Calculated properties

DFT (r2SCAN) gives monoclinic NiPt₃B₂ (No. 6) a Ni–B nearest-neighbor distance of 2.05 Å and a Pt–B nearest-neighbor distance of 2.13 Å.

r2SCAN+rVV10 shifted to the HSE06 gap predicts that C13H18N4O2 (P-1) has a direct absorption onset at α = 1 μm⁻¹ of 4.85 eV, a theoretical absorption onset relative to the band gap of 0.01 eV, a direct absorption onset at α = 10 μm⁻¹ of 4.87 eV, an α at 589 nm (direct transitions only) of 0.00 per μm and a maximum theoretical PV efficiency for a 0.5-micrometer-thick absorber (direct absorption only) of 0.0 %.

r2SCAN+rVV10 gives trigonal RbInSnCl₆ (No. 149) a ⟨q_Bader⟩(Rb) of 0.88 e, a ⟨q_Bader⟩(In) of 1.76 e, a ⟨q_Bader⟩(Sn) of 1.35 e and a ⟨q_Bader⟩(Cl) of -0.67 e.

DFT (r2SCAN) predicts that tetragonal LaAg₄Zn₈ (No. 139) has a first-neighbor distance r(Zn–Zn) of 2.57 Å, an Ag–Zn nearest-neighbor distance of 2.66 Å and a La–Zn nearest-neighbor distance of 3.27 Å.

DFT (r2SCAN) predicts that tetragonal Mg₄MnAu₅ (No. 123) has a N(E_F) with SOC of 0.29 per eV per atom.

DFT (r2SCAN) predicts that tetragonal TbCr₂Si₂ (No. 139) has a bare Drude plasma energy of 3.08 eV, a smallest principal Drude plasma energy ħω_p of 2.66 eV, an energy of the lowest-lying plasmon of 16.98 eV, an α_s (opaque sample) of 51 %, a T_lum (film thickness 10 nm) of 23 % and a width of the photon-energy range with hyperbolic dispersion of 0.00 eV.

DFT (r2SCAN) predicts that monoclinic In₄Sn (No. 12) has a width of the photon-energy range with hyperbolic dispersion of 0.00 eV and an average imaginary part of the interband relative permittivity (800–2500 nm) of 55.

r2SCAN+U+rVV10 predicts that triclinic CsFe₂SnBr₈ (No. 1) has a Fe–Br nearest-neighbor distance of 2.34 Å, a Sn–Br nearest-neighbor distance of 2.80 Å and a Cs–Br nearest-neighbor distance of 3.78 Å.